Calculated properties

HSE run on beta-Si3N4, Ir at an interstitial site, charge 0, spin 1/2, about C1 symmetry, nucleus: N with 3 Si at 1.73 to 1.74 Å, 3.18 Å from the atom with the most spin finished: ¹⁴N Fermi contact hyperfine constant = 1.90 MHz, nitrogen-14 anisotropic hyperfine parameter (A∥ − a)/2 = 0.61 MHz, quadrupolar coupling constant C_Q for nitrogen-14 = -2.34 MHz, η = 0.12, Voronoi spin population of the atom = 0.013 electrons, local s-channel spin population (PAW-sphere projection) = 0.001 electrons
DD-PBE0 on HSE06 geometries run on wurtzite GaN [P63mc], interstitial Mo, charge +3, spin 3/2, about Cs symmetry, nucleus: N with 4 Ga at 2.02 to 2.07 Å and 1 Mo at 2.19 Å, 2.19 Å from the atom with the most spin, mean of 2 alike finished: ¹⁴N Fermi contact hyperfine constant = 1.61 MHz, nitrogen-14 anisotropic hyperfine parameter (A∥ − a)/2 = -0.90 MHz, quadrupolar coupling constant C_Q for nitrogen-14 = -0.42 MHz, Voronoi spin population of the atom = 0.109 electrons
HSE run on wurtzite AlN [P63mc], Hf on Al's site next to Zn on Al's site, charge +1, spin 1/2, about Cs symmetry, nucleus: N with 3 Al at 1.90 Å and 1 Zn at 2.19 Å, with the most spin finished: ¹⁴N Fermi contact hyperfine constant = 16.8 MHz, nitrogen-14 anisotropic hyperfine parameter (A∥ − a)/2 = 29.2 MHz, quadrupolar coupling constant C_Q for nitrogen-14 = 5.43 MHz, η = 0.00, Voronoi spin population of the atom = 0.609 electrons, local s-channel spin population (PAW-sphere projection) = 0.014 electrons
HSE run on zinc-blende BN, defect pair of a substitutional Mg impurity at the B site and H at an interstitial site, charge +1, spin 1/2, about Cs symmetry, nucleus: N with 4 B at 1.55 to 1.57 Å, 2.36 Å from the atom with the most spin, mean of 2 alike (remark: probably depends on the cell's size) finished: ¹⁴N Fermi contact hyperfine constant = 3.67 MHz, nitrogen-14 anisotropic hyperfine parameter (A∥ − a)/2 = 3.98 MHz, quadrupolar coupling constant C_Q for nitrogen-14 = 0.49 MHz, η = 0.09, Voronoi spin population of the atom = 0.061 electrons, local s-channel spin population (PAW-sphere projection) = 0.002 electrons